How well do first-principles methods describe NpCo2Si2 (I4/mmm)?

Lattice constant a. Calculations give 3.777 Å with DFT (PBEsol). Experiment gives 3.877 Å (ThCr2Si2 type).

Lattice constant c. Calculations give 9.792 Å with DFT (PBEsol). Experiment gives 9.732 Å (ThCr2Si2 type).